Computed values

| crystal | symmetry | system | method | remark | top zone-centre optical mode [cm^-1] |
|---|---|---|---|---|---|
| hexagonal Be₂Hf | P6/mmm, no. 191 | [112̄0] axis strained by +2.25%, remaining dimensions unchanged | DFT (r2SCAN) | without LO-TO splitting | 626 |
| hexagonal BaIn₂ | P6/mmm, no. 191 | - | PET-OMAD-S (machine-learned potential) | without LO-TO splitting | 142 |
| monoclinic C₃H₅N₅ | P2₁/c, no. 14 | at 1 GPa | r2SCAN+D3(BJ) | without LO-TO splitting | 3266 |
| monoclinic Ag₂CdS₂ | P2₁/c, no. 14 | - | DFT (r2SCAN) | without LO-TO splitting | 318 |
| orthorhombic Ti₂W₃O₁₂ | Pbcn, no. 60 | - | DFT-PBEsol | without LO-TO splitting | 939 |
| tetragonal MnPd₃Ni₄ | I4/mmm, no. 139 | - | DFT (r2SCAN) | without LO-TO splitting | 259 |
| tetragonal Cs₂RbRuF₆ | I4/m, no. 87 | - | PET-OMat-S (machine-learned potential) | without LO-TO splitting | 511 |
| monoclinic Ca₂GeTe₄ | P2₁/m, no. 11 | - | DFT-PBEsol | without LO-TO splitting | 234 |
| cubic potassium hexafluoroantimonate (KSbF₆) | Fm3̄m, no. 225 | [001] axis strained uniaxially by +1% | DFT-PBEsol | without LO-TO splitting | 640 |
| orthorhombic Au₆CdSb | Pmm2, no. 25 | - | DFT-PBEsol | without LO-TO splitting | 147 |
| tetragonal BiPb₂TaO₆ | I4/m, no. 87 | - | DFT-PBEsol | without LO-TO splitting | 764 |
| tetragonal VNi₃Se₄ | P4̄2m, no. 111 | - | PET-OMat-S (machine-learned potential) | without LO-TO splitting | 324 |